Computed values

a 2-atom Ru cluster on Si(111), with one H on each top Si atom, lowest form found, including any reaction with the surface | HSE06+D3(BJ)//r2SCAN+rVV10 (remark: the same calculation in r2SCAN+rVV10 missed its lab check; an atom lies within the surface; the lowest form lies wholly beneath the top layer; it reacts with the surface, and a lower structure may well be missing) | per-atom dissociation energy of the supported cluster into isolated adatoms: 0.23 eV | binding energy per atom relative to free atoms (positive = bound): 4.76 eV
a 4-atom Mg cluster on Ir(111), lowest form found, unreacted with the surface | r2SCAN+rVV10 (remark: this method missed its lab check) | per-atom dissociation energy of the supported cluster into isolated adatoms: -0.13 eV | detachment energy of one atom to an isolated adatom: -0.28 eV | energy per atom relative to the bulk metal: -1.05 eV | binding energy per atom relative to free atoms (positive = bound): 2.86 eV | fragmentation energy into adsorbed clusters of 2 and 2 atoms: -0.14 eV
Zn_6 on clean Ge(100)-p(2×2) with buckled dimers, most stable cluster geometry obtained, surface reaction not included | HSE06+D3(BJ)//r2SCAN+rVV10 (remark: the same calculation in r2SCAN+rVV10 missed its lab check) | per-atom dissociation energy of the supported cluster into isolated adatoms: 0.33 eV | binding energy per atom relative to free atoms (positive = bound): 1.42 eV | fragmentation energy into adsorbed clusters of 4 and 2 atoms: 0.91 eV
supported Ti_3 cluster on W(110) with a half-monolayer (2×1) adlayer of O in 3-fold hollows, putative global minimum, including any reaction with the surface | PBEsol (remark: the same calculation in r2SCAN+rVV10 missed its lab check; may include a change of the surface itself; it reacts with the surface, and a lower structure may well be missing) | per-atom dissociation energy of the supported cluster into isolated adatoms: 0.89 eV | energy per atom relative to the bulk metal: -0.98 eV | binding energy per atom relative to free atoms (positive = bound): 6.80 eV
Al cluster of 3 atoms on β-Si₃N₄(101̄0) carrying 4.5 NH₂/nm² and 4.5 NH/nm², most stable cluster geometry obtained, surface reaction not included | PBEsol (remark: the same calculation in r2SCAN+rVV10 missed its lab check; may include a change of the surface itself; the flat form isn't level) | per-atom dissociation energy of the supported cluster into isolated adatoms: 0.98 eV
2-atom titanium nucleus on the surface of monolayer WS₂, most stable cluster geometry obtained, surface reaction not included | HSE06+D3(BJ)//r2SCAN+rVV10 (remark: the same calculation in r2SCAN+rVV10 missed its lab check; the intact adatom is only metastable; rests on an intact structure that is metastable against reacting with the surface) | per-atom dissociation energy of the supported cluster into isolated adatoms: 0.54 eV | detachment energy of one atom to an isolated adatom: 1.07 eV
Re cluster with 4 atoms on Rh(111), most stable cluster geometry obtained, surface reaction not included | RPBE (remark: the same calculation in r2SCAN+rVV10 missed its lab check) | per-atom dissociation energy of the supported cluster into isolated adatoms: 0.90 eV | detachment energy of one atom to an isolated adatom: 1.26 eV | energy per atom relative to the bulk metal: 1.55 eV | binding energy per atom relative to free atoms (positive = bound): 5.49 eV | fragmentation energy into adsorbed clusters of 2 and 2 atoms: 2.03 eV
Zn cluster with 3 atoms on Mo(110), most stable cluster geometry obtained, surface reaction not included | RPBE (remark: the same calculation in r2SCAN+rVV10 missed its lab check) | per-atom dissociation energy of the supported cluster into isolated adatoms: 0.08 eV | detachment energy of one atom to an isolated adatom: 0.16 eV | energy per atom relative to the bulk metal: -0.48 eV | binding energy per atom relative to free atoms (positive = bound): 1.22 eV
cluster of 4 Al atoms on the clean rutile TiO₂(110) surface, most stable cluster geometry obtained, surface reaction not included | r2SCAN+rVV10 (remark: this method missed its lab check; an atom lies within the surface; the lowest form lies wholly beneath the top layer; the intact adatom is only metastable; depends on the slab's thickness) | per-atom dissociation energy of the supported cluster into isolated adatoms: -0.36 eV | detachment energy of one atom to an isolated adatom: -0.63 eV
Mn_6 on the α-cristobalite SiO₂(101) surface, surface F concentration 4.9 nm⁻², most stable cluster geometry obtained, surface reaction not included | rev-vdW-DF2 (remark: the same calculation in r2SCAN+rVV10 missed its lab check; rests on an intact structure that is metastable against reacting with the surface; its magnetic state differs between methods) | per-atom dissociation energy of the supported cluster into isolated adatoms: 1.54 eV | detachment energy of one atom to an isolated adatom: 2.34 eV | binding energy per atom relative to free atoms (positive = bound): 1.68 eV | fragmentation energy into adsorbed clusters of 4 and 2 atoms: 4.06 eV | fragmentation energy into adsorbed clusters of 3 and 3 atoms: 3.81 eV
Ta_3 on hydroxylated m-HfO₂(1̄11) (2.3 terminal and 2.3 bridging OH groups per nm²), putative global minimum, including any reaction with the surface | PBEsol (remark: the same calculation in r2SCAN+rVV10 missed its lab check; may include a change of the surface itself; it reacts with the surface, and a lower structure may well be missing) | per-atom dissociation energy of the supported cluster into isolated adatoms: 1.87 eV
6-atom titanium nucleus on the surface of monolayer MoTe₂, most stable cluster geometry obtained, surface reaction not included | HSE06+D3(BJ)//r2SCAN+rVV10 (remark: the same calculation in r2SCAN+rVV10 missed its lab check; the program warned about an electronic state) | per-atom dissociation energy of the supported cluster into isolated adatoms: 1.05 eV | binding energy per atom relative to free atoms (positive = bound): 3.03 eV
a 6-atom Ni cluster on bare CoSi2(111), ending in a Si-Co-Si trilayer, lowest form found, unreacted with the surface | r2SCAN+rVV10 (remark: this method missed its lab check; a larger cell may hold a lower, longer shape; rests on an intact structure that is metastable against reacting with the surface; the flat form isn't level) | per-atom dissociation energy of the supported cluster into isolated adatoms: -0.74 eV | detachment energy of one atom to an isolated adatom: -0.55 eV | energy per atom relative to the bulk metal: -0.16 eV | binding energy per atom relative to free atoms (positive = bound): 5.01 eV | fragmentation energy into adsorbed clusters of 4 and 2 atoms: -0.77 eV | fragmentation energy into adsorbed clusters of 3 and 3 atoms: -0.86 eV